atomic I adsorbed on Si/Ti-terminated C54-TiSi2(131) (axes a < b < c)
functional: rev-vdW-DF2
remark: this method missed its lab check on binding energies
harmonic free energy of adsorption at 10 Pa (200 °C): -2.21 eV
harmonic free energy of adsorption at 10 Pa (300 °C): -2.01 eV
harmonic free energy of adsorption at 10 Pa (400 °C): -1.81 eV

CH3NC(CH3)NCH2 adsorbed on Ni(111)
functional: optB88-vdW//rev-vdW-DF2
remark: the same calculation in rev-vdW-DF2 missed its lab check on binding energies
harmonic free energy of adsorption at 10 Pa (200 °C): -1.14 eV
harmonic free energy of adsorption at 10 Pa (300 °C): -0.84 eV
harmonic free energy of adsorption at 10 Pa (400 °C): -0.55 eV

Mo(321) with adsorbed cyclo-CH2CH2CH2CH2CHCH
functional: r2SCAN+rVV10//rev-vdW-DF2
remark: the same calculation in rev-vdW-DF2 missed its lab check on binding energies
harmonic free energy of adsorption at 10 Pa (200 °C): -0.95 eV
harmonic free energy of adsorption at 10 Pa (300 °C): -0.67 eV
harmonic free energy of adsorption at 10 Pa (400 °C): -0.40 eV

SiF2 adsorbed on Si-terminated MnP-type RhSi(011) (axes b < a < c)
functional: RPBE//rev-vdW-DF2
remark: the same calculation in rev-vdW-DF2 missed its lab check on binding energies
harmonic free energy of adsorption at 10 Pa (200 °C): -0.63 eV
harmonic free energy of adsorption at 10 Pa (300 °C): -0.37 eV
harmonic free energy of adsorption at 10 Pa (400 °C): -0.12 eV